{"compound": "monoclinic BeO9Si4", "space_group": "C2", "method": "a learned potential, on a structure that the potential relaxed and DFT didn't", "MLIP-relaxed volume (no DFT relaxation) [Å^3/atom]": 13.03, "MLIP formation energy (MLIP-relaxed structure, no DFT relaxation) [eV per atom]": -3.151, "MLIP energy above competing phases (MLIP-relaxed structure, no DFT relaxation) [meV/atom]": 36}
{"compound": "rhombohedral In4O8Ti", "space_group": "R3", "method": "HSE", "calculated energy band gap [eV]": 3.42}